DFT results

r2SCAN predicts that a Si-for-In substitution (Si_In) in ZnInGaO4 [R3m, rhombohedral] (ordered structure, +1 charge state) has an off-center displacement of Si of 0.01 Å.

r2SCAN predicts that a Si-for-Zn substitution (Si_Zn) in zincite (ZnO) (q = +2) has an off-center displacement of Si of 0.01 Å.

r2SCAN predicts that a Si-for-Sb substitution (Si_Sb) in cubic GaSb (q = -1) has an off-center displacement of Si of 0.00 Å.